DFT results

Crystal; Symmetry; Functional; Remark; Excess enthalpy over a mechanical mixture of I-4m2 Zr2SnSiO8 and I-4m2 Ti2SnSiO8 [meV/atom]
SnTiZrSiO8; I-4m2; PBEsol; doubtful: it includes the strain energy of another functional's geometry; 37.35